Simulation summary

amorphous WO3 slab model of tungsten native oxide with 4.1 OH/nm² relative to an amorphous SiO2 slab with 4.1 OH/nm², initial uptake of tricarbonyl(trimethylenemethane)ruthenium with no inhibitor, under 10 Pa of precursor by transition-state theory on rev-vdW-DF2//r²SCAN+rVV10 (no better than guessing on published processes) (remark: this method missed its lab check on sticking probabilities; first steps on ideal surfaces, not a film's selectivity; one patch of a glass that a learned potential made; the reference surface relaxed to a lower form; the slab has a lower form; this approach missed its lab check on selectivity) -> log₁₀(r(oxidised W)/r(SiO2)), T = 150 °C -0.6